Simulation summary

crystal	space group	system	functional	remark	longitudinal wave speed cL in a polycrystal [km s⁻¹]	shear sound speed (polycrystalline) [km s⁻¹]	θD from elastic constants [K]
Sc4NO3	No. 221	-	SevenNet-l3i5 (machine-learned potential)	-	8.167	4.342	644.7
Au7Fe	No. 225	-	MACE-MPA-0 (machine-learned potential)	-	2.987	1.085	141.0
InY3N	No. 221	at the lattice parameters of Y3TiN	DFT-r2SCAN	-	5.563	3.423	398.9
FeScSrBaO6	No. 216	-	MACE-MPA-0 (machine-learned potential)	-	6.160	3.435	480.9
NbRb2I6	No. 225	-	PET-MAD-S 1.6 (machine-learned potential)	-	2.073	1.102	105.8
CoIrMnGe	No. 216	-	MACE-MPA-0 (machine-learned potential)	-	4.883	1.995	284.5
Ni4FeV	No. 65	-	DFT-r2SCAN	doubtful	6.146	3.255	487.1
Co5Zr	No. 216	-	DFT (LDA)	-	6.125	3.090	454.4